Calculated properties

HSE06 hybrid DFT gives near-interfacial O_i defect in an a-Al2O3/a-SiO2 stack (5.5 Å from interface 2 in a-Al2O3, bonded to 1 O for q = +2 and to 2 Al for q = -2) (remark: one site in one model; shallow levels aren't counted; includes a wider rearrangement of the stack; the defect moves or rebonds away from this site; its depth differs with its charge) a stable charge state q at EF = EV (amorphous Al2O3) of 2 e and a stable charge state with the Fermi level at the conduction band minimum of a-Al2O3 of -2 e.